Calculated properties

ordered In0.5Al0.5P [P-4m2], Cr_In center
functional: r2SCAN meta-GGA
Cr–P nearest-neighbour bond length for charge +1: 2.34 Å
off-center displacement of Cr (charge state +1): 0.01 Å
Cr–P nearest-neighbour bond length for charge 0: 2.38 Å
off-center displacement of Cr (charge state 0): 0.03 Å
Cr–P nearest-neighbour bond length for charge -1: 2.40 Å
off-center displacement of Cr (charge state -1): 0.01 Å